Calculated properties

According to r²SCAN, an O atom (bonded to 1 In, 2 Ga and 1 Zn at 1.90 to 2.32 Å) in InGaZnO$_4$ (amorphous) (quenched, defect-free, sample ID 4) (remark: such values missed their lab check; a learned potential made the glass) has a ¹⁷O quadrupolar coupling constant C_Q of 2.99 MHz and an electric-field-gradient (EFG) asymmetry η of 0.79.
According to harmonic transition-state theory on RPBE//rev-vdW-DF2, the reaction MoO2Cl2* → MoOCl2* + O* on Si-terminated tetragonal MoSi2(112) precovered with 8.1 Cl per nm² (1.24 nm² cell) (remark: the layer has a lower arrangement that the search missed; the surface itself rearranges; the layer rearranges into a higher form than its reference, and a lower one may exist; may include a further rebuilding of the surface; may be too fast, as any rise to the separated fragments isn't counted) has a log10 of the probability of reaction per impinging gas molecule at 300 °C, provided the layer does not block it of -25.2.